[a learned potential, harmonic, on a structure that the potential relaxed and DFT didn't] Fe3SrNa4P4O16 [P21/c]: minimum optical mode frequency at Γ from a machine-learning force field (MLFF, imaginary modes negative) = 31 cm^-1, highest Γ-point phonon frequency without LO-TO splitting (machine-learning potential) = 1182 cm^-1, MLIP-predicted frequency of the softest cell-doubling mode (negative for an unstable mode) = 17 cm^-1, largest imaginary phonon frequency from a machine-learning potential (given as negative, 0 if none) = 0 cm^-1, highest phonon frequency from a machine-learned interatomic potential = 1187 cm^-1, MLIP-predicted mean phonon wavenumber = 429 cm^-1
[r2SCAN+U] MoF3 [Pm-3m]: bulk modulus = 102 GPa